According to r2SCAN, Co₂Ni₅Pd₂ intermetallic in C2/m has a minimum cobalt–nickel bond distance d_min of 2.43 Å and a minimum nickel–palladium bond distance d_min of 2.53 Å.
According to r2SCAN, Hf2NbIn in P4/mmm has an atomic volume of 20.9 Å^3/atom.
According to r2SCAN, Mg₃PdAu₄ intermetallic in P4/mmm has an interband ε2 at 3 eV of 6.8 and an interband ε2 at 5 eV of 3.7.
According to r2SCAN+rVV10, As1 Hg1 Sb1 Sr2 in Cmc2₁ has an electron band mass of 0.10 m_e.
At the r2SCAN level, Sc2Ni in P-62m shows an unscreened intraband plasma energy of 2.48 eV, a smallest eigenvalue of the unscreened plasma frequency tensor of 1.56 eV, a lowest volume plasmon energy Ep of 7.43 eV, a solar absorptance at zero transmittance of 49 %, a light transmittance τv of a 10 nm layer of 30 % and a hyperbolic bandwidth of 0.00 eV.
According to HSE06, As1 Sb1 Se2 Te1 in R3m has a calculated direct band gap of 0.48 eV, a calculated band gap with SOC of 0.32 eV and a calculated lowest direct bandgap including spin-orbit interaction of 0.32 eV.
According to r2SCAN, YScPt₄Al₂ intermetallic in P6̄m2 has an atomic volume of 17.8 Å^3/atom.
According to r2SCAN+rVV10, Cs2PbCu2Cl6 in C2/m has an effective hole mass mh parallel to [101̄] of 3.5 m_e, a b-axis hole mass mh,b of 4.7 m_e and a mh at 22° to the (001) plane normal of 10 m_e.
According to r2SCAN + SOC, IrIn₂Ga intermetallic in I4₁/amd has a spin splitting ΔEVB of 0.00 meV, a linear spin-splitting coefficient for holes of 0.00 eV Å, a conduction-band spin splitting of 0.00 meV and a conduction-band spin-splitting constant α of 0.00 eV Å.
According to HSE06, silver chromium titanium sulfide (AgCrTiS₄) in Cm has a calculated direct band gap of 1.03 eV.
At the r2SCAN level, N2 O1 Zr2 in P1 shows a second-order elastic constant C24 of -0.3 GPa, a second-order elastic constant C25 of -1.2 GPa, a second-order elastic constant C26 of -3.6 GPa, a second-order elastic constant C34 of -0.2 GPa, a second-order elastic constant C35 of 0.0 GPa and a second-order elastic constant C36 of 10.5 GPa.
At the r2SCAN level, terbium osmium boride (TbOsB₂) in Pnma shows a density of states at the Fermi level with spin-orbit coupling of 0.32 per eV per atom.
According to r2SCAN+rVV10, Mn5Te8 in P-3m1 has a minimum manganese–tellurium bond distance d_min of 2.73 Å.
At the r2SCAN level, Sr2CuAu4Al3 in P-4m2 shows a Re(ε) at 633 nm of -15 and an imaginary part of the relative permittivity at 633 nm of 14.
At the r2SCAN level, MgMoSn₄ intermetallic in I4/mcm shows an absorption cross section per particle volume (C_abs/V) for a small sphere immersed in water, 400 to 700 nm of 8.7 μm²/μm³ and an absorption cross section per particle volume (C_abs/V) for a small sphere immersed in water, 700 to 1350 nm of 5.0 μm²/μm³.
At the r2SCAN+rVV10 level, ordered LaTe₀.₅S₀.₅ in R3̄m shows a CIE L* of 50, a CIELAB a* of 21, a yellowness (b*) of 2 and a C* (CIELAB color) of 21.
According to r2SCAN, rhodium titanium sulfide (RhTi₄S₈) in C2/m has a minimum titanium–sulfur bond distance d_min of 2.38 Å and a minimum rhodium–sulfur bond distance d_min of 2.42 Å.
At the r2SCAN shifted to the HSE06 gap level, B5 Ba1 Na1 O9 in P2₁/c shows a long-wavelength refractive index of 1.58, an ion-clamped dielectric constant of 2.51, a n(589 nm) of 1.60, a long-wavelength refractive-index anisotropy of 0.037, an optical birefringence at 589 nm of 0.038 and an Abbe number of 76.
At the r2SCAN+U level, ordered CaW₀.₅Mo₀.₅O₃ in C2/m shows a second-order elastic constant C11 of 270 GPa, a second-order elastic constant C12 of 106 GPa, a second-order elastic constant C13 of 145 GPa, a second-order elastic constant C22 of 262 GPa, a second-order elastic constant C23 of 135 GPa and a second-order elastic constant C33 of 277 GPa.
At the r2SCAN level, Ca3IrAl3Ge2 in P-62m shows an unscreened plasma frequency of 3.64 eV, a Fermi velocity vF (rms) of 3.66 ×10⁵ m/s, a λ × ρ0 of 16.9 ×10⁻¹⁶ Ω m², a lowest plasma frequency ωp of 2.93 eV, a largest intraband plasma frequency of 3.94 eV and a ρλ product along the best axis of 15.4 ×10⁻¹⁶ Ω m².
At the r2SCAN level, K2NiNp3O12 in C2/m shows a m(Ni) of 1.59 μB.
According to r2SCAN, Sr₂CaPdPt₈ intermetallic in R3̄m has a ρλ product along the least favorable axis of 29.8 ×10⁻¹⁶ Ω m².
At the r2SCAN level, La₈Zn₂Ga intermetallic in C2/m shows a minimum lanthanum–zinc bond distance d_min of 2.99 Å and a minimum lanthanum–gallium bond distance d_min of 3.20 Å.
At the r2SCAN level, Y2Ir4Ge3Si in P-4m2 shows an interband ε2 at 0.5 eV of 44, an interband ε2 at 0.75 eV of 31, an interband ε2 at 1 eV of 45, an interband ε2 at 1.25 eV of 28, an interband ε2 at 1.5 eV of 19 and an interband ε2 at 2 eV of 15.